Sn5MgTe6 [C2/m], T/K = 300 by r²SCAN+rVV10 -> median mean free path of heat-carrying phonons 10 nm, median phonon group velocity (heat-carrying modes) 1.5 km s⁻¹, median lifetime of heat-carrying phonons 4.9 ps
PbCl2-type BaBrCl, T/K = 300 by r²SCAN+rVV10 -> median mean free path of heat-carrying phonons 5.3 nm, median phonon group velocity (heat-carrying modes) 1.4 km s⁻¹, median lifetime of heat-carrying phonons 3.6 ps
GaMg2CuS4 [I-42m], T/K = 600 by DFT (r2SCAN) -> median mean free path of heat-carrying phonons 45 nm, median phonon group velocity (heat-carrying modes) 2.7 km s⁻¹, median lifetime of heat-carrying phonons 13 ps
Mg4Bi2O9 [P-3c1], T/K = 600 by DFT (r2SCAN) -> median mean free path of heat-carrying phonons 39 nm, median phonon group velocity (heat-carrying modes) 3.2 km s⁻¹, median lifetime of heat-carrying phonons 8.3 ps
EuPS3 [P21/c], T/K = 600 by DFT (r2SCAN) -> median mean free path of heat-carrying phonons 25 nm, median phonon group velocity (heat-carrying modes) 2.1 km s⁻¹, median lifetime of heat-carrying phonons 11 ps
InLaCa2Se4 [P2/m], T/K = 600 by r²SCAN+rVV10 (remark: These force constants put the top of the spectrum at 230 cm⁻¹, where frozen waves give 243, so the fit is doubtful) -> median mean free path of heat-carrying phonons 7.1 nm, median phonon group velocity (heat-carrying modes) 1.7 km s⁻¹, median lifetime of heat-carrying phonons 3.1 ps
AlMnSi [Pnma], T/K = 300 by DFT (r2SCAN) -> median mean free path of heat-carrying phonons 29 nm, median phonon group velocity (heat-carrying modes) 4.5 km s⁻¹, median lifetime of heat-carrying phonons 6.3 ps
YbVO4 [I41/amd], at 300 K by DFT (r2SCAN) -> median mean free path of heat-carrying phonons 17 nm, median phonon group velocity (heat-carrying modes) 2.9 km s⁻¹, median lifetime of heat-carrying phonons 6.5 ps
InSe3 [P1], at 600 K by r²SCAN+rVV10 -> median mean free path of heat-carrying phonons 6.7 nm, median phonon group velocity (heat-carrying modes) 1.5 km s⁻¹, median lifetime of heat-carrying phonons 3.9 ps
CuGd3SiS7 [P63], T/K = 600 by DFT (r2SCAN) -> median mean free path of heat-carrying phonons 24 nm, median phonon group velocity (heat-carrying modes) 2.4 km s⁻¹, median lifetime of heat-carrying phonons 8.2 ps
barylite-1O (Be2BaSi2O7), T/K = 300 by DFT (r2SCAN) -> median mean free path of heat-carrying phonons 21 nm, median phonon group velocity (heat-carrying modes) 2.9 km s⁻¹, median lifetime of heat-carrying phonons 8.2 ps
W2SnO8 [P2/c], T/K = 600 by DFT (r2SCAN) -> median mean free path of heat-carrying phonons 40 nm, median phonon group velocity (heat-carrying modes) 2.5 km s⁻¹, median lifetime of heat-carrying phonons 13 ps